LAK + Boltzmann transport with a constant mean free path predicts that SrPtGe [P213] (r2SCAN structure) (remark: not checked against measurements) has a transverse orbital magnetoresistance Δρ/ρ (averaged over three axes, with field times mean free path at 100 T nm) of 0.99 %, a transverse orbital magnetoresistance Δρ/ρ (averaged over three axes, with field times mean free path at 1000 T nm) of 44 %, a longitudinal orbital magnetoresistance Δρ/ρ (averaged over three axes, with field times mean free path at 100 T nm) of 0.45 % and a longitudinal orbital magnetoresistance Δρ/ρ (averaged over three axes, with field times mean free path at 1000 T nm) of 9.6 %.
HSE06 + Boltzmann transport with a constant mean free path predicts that Nb5Cu4Si4 [I4/m] (r2SCAN structure) (remark: not checked against measurements) has a transverse orbital magnetoresistance Δρ/ρ (averaged over three axes, with field times mean free path at 100 T nm) of 2.7 %, a transverse orbital magnetoresistance Δρ/ρ (averaged over three axes, with field times mean free path at 1000 T nm) of 57 %, a longitudinal orbital magnetoresistance Δρ/ρ (averaged over three axes, with field times mean free path at 100 T nm) of 1.5 % and a longitudinal orbital magnetoresistance Δρ/ρ (averaged over three axes, with field times mean free path at 1000 T nm) of 28 %.
r2SCAN + SOC + Boltzmann transport with a constant mean free path predicts that CaZnSn [No. 186] (r2SCAN structure) (remark: not checked against measurements) has a transverse orbital magnetoresistance Δρ/ρ (averaged over three axes, with field times mean free path at 100 T nm) of 2.0 %, a transverse orbital magnetoresistance Δρ/ρ (averaged over three axes, with field times mean free path at 1000 T nm) of 110 %, a longitudinal orbital magnetoresistance Δρ/ρ (averaged over three axes, with field times mean free path at 100 T nm) of 0.25 % and a longitudinal orbital magnetoresistance Δρ/ρ (averaged over three axes, with field times mean free path at 1000 T nm) of 6.2 %.
HSE06 + Boltzmann transport with a constant mean free path gives Zr3Al4C6 [No. 166] (r2SCAN structure) (remark: not checked against measurements) a transverse orbital magnetoresistance Δρ/ρ (averaged over three axes, with field times mean free path at 100 T nm) of 3.1 %, a transverse orbital magnetoresistance Δρ/ρ (averaged over three axes, with field times mean free path at 1000 T nm) of 91 %, a longitudinal orbital magnetoresistance Δρ/ρ (averaged over three axes, with field times mean free path at 100 T nm) of 1.5 % and a longitudinal orbital magnetoresistance Δρ/ρ (averaged over three axes, with field times mean free path at 1000 T nm) of 28 %.
r2SCAN + SOC + Boltzmann transport with a constant mean free path predicts that YNiAl [No. 189] (r2SCAN structure) (remark: not checked against measurements) has a transverse orbital magnetoresistance Δρ/ρ (averaged over three axes, with field times mean free path at 100 T nm) of 2.2 %, a transverse orbital magnetoresistance Δρ/ρ (averaged over three axes, with field times mean free path at 1000 T nm) of 56 %, a longitudinal orbital magnetoresistance Δρ/ρ (averaged over three axes, with field times mean free path at 100 T nm) of 1.2 % and a longitudinal orbital magnetoresistance Δρ/ρ (averaged over three axes, with field times mean free path at 1000 T nm) of 26 %.
PBEsol + Boltzmann transport with a constant mean free path gives YCuPb [No. 186] (r2SCAN structure) (remark: not checked against measurements) a transverse orbital magnetoresistance Δρ/ρ (averaged over three axes, with field times mean free path at 100 T nm) of 1.0 %, a transverse orbital magnetoresistance Δρ/ρ (averaged over three axes, with field times mean free path at 1000 T nm) of 68 %, a longitudinal orbital magnetoresistance Δρ/ρ (averaged over three axes, with field times mean free path at 100 T nm) of 0.18 % and a longitudinal orbital magnetoresistance Δρ/ρ (averaged over three axes, with field times mean free path at 1000 T nm) of 6.3 %.
HSE06 + Boltzmann transport with a constant mean free path gives YZnGe [P63/mmc] (r2SCAN structure) (remark: not checked against measurements) a transverse orbital magnetoresistance Δρ/ρ (averaged over three axes, with field times mean free path at 100 T nm) of 1.3 %, a transverse orbital magnetoresistance Δρ/ρ (averaged over three axes, with field times mean free path at 1000 T nm) of 43 %, a longitudinal orbital magnetoresistance Δρ/ρ (averaged over three axes, with field times mean free path at 100 T nm) of 0.17 % and a longitudinal orbital magnetoresistance Δρ/ρ (averaged over three axes, with field times mean free path at 1000 T nm) of 3.7 %.
HSE06 + Boltzmann transport with a constant mean free path predicts that HfSb2 [P4/nmm] (r2SCAN structure) (remark: not checked against measurements) has a transverse orbital magnetoresistance Δρ/ρ (averaged over three axes, with field times mean free path at 100 T nm) of 1.8 %, a transverse orbital magnetoresistance Δρ/ρ (averaged over three axes, with field times mean free path at 1000 T nm) of 60 %, a longitudinal orbital magnetoresistance Δρ/ρ (averaged over three axes, with field times mean free path at 100 T nm) of 0.64 % and a longitudinal orbital magnetoresistance Δρ/ρ (averaged over three axes, with field times mean free path at 1000 T nm) of 8.8 %.
LAK + Boltzmann transport with a constant mean free path predicts that SrIn4 [C2/m] (r2SCAN structure, axes b < c < a) (remark: not checked against measurements) has a transverse orbital magnetoresistance Δρ/ρ (averaged over three axes, with field times mean free path at 100 T nm) of 4.5 %, a transverse orbital magnetoresistance Δρ/ρ (averaged over three axes, with field times mean free path at 1000 T nm) of 97 %, a longitudinal orbital magnetoresistance Δρ/ρ (averaged over three axes, with field times mean free path at 100 T nm) of 2.1 % and a longitudinal orbital magnetoresistance Δρ/ρ (averaged over three axes, with field times mean free path at 1000 T nm) of 36 %.
LAK + Boltzmann transport with a constant mean free path predicts that LaNiAsO [P4/nmm] (r2SCAN structure) (remark: not checked against measurements) has a transverse orbital magnetoresistance Δρ/ρ (averaged over three axes, with field times mean free path at 100 T nm) of 0.40 %, a transverse orbital magnetoresistance Δρ/ρ (averaged over three axes, with field times mean free path at 1000 T nm) of 28 %, a longitudinal orbital magnetoresistance Δρ/ρ (averaged over three axes, with field times mean free path at 100 T nm) of 0.20 % and a longitudinal orbital magnetoresistance Δρ/ρ (averaged over three axes, with field times mean free path at 1000 T nm) of 11 %.
HSE06 + Boltzmann transport with a constant mean free path gives Sc2Ir5SiB2 [No. 127] (r2SCAN structure) (remark: not checked against measurements) a transverse orbital magnetoresistance Δρ/ρ (averaged over three axes, with field times mean free path at 100 T nm) of 1.9 %, a transverse orbital magnetoresistance Δρ/ρ (averaged over three axes, with field times mean free path at 1000 T nm) of 39 %, a longitudinal orbital magnetoresistance Δρ/ρ (averaged over three axes, with field times mean free path at 100 T nm) of 1.7 % and a longitudinal orbital magnetoresistance Δρ/ρ (averaged over three axes, with field times mean free path at 1000 T nm) of 32 %.
r2SCAN + SOC + Boltzmann transport with a constant mean free path predicts that HfReSi [P-62m] (r2SCAN structure) (remark: not checked against measurements) has a transverse orbital magnetoresistance Δρ/ρ (averaged over three axes, with field times mean free path at 100 T nm) of 1.7 %, a transverse orbital magnetoresistance Δρ/ρ (averaged over three axes, with field times mean free path at 1000 T nm) of 45 %, a longitudinal orbital magnetoresistance Δρ/ρ (averaged over three axes, with field times mean free path at 100 T nm) of 0.83 % and a longitudinal orbital magnetoresistance Δρ/ρ (averaged over three axes, with field times mean free path at 1000 T nm) of 16 %.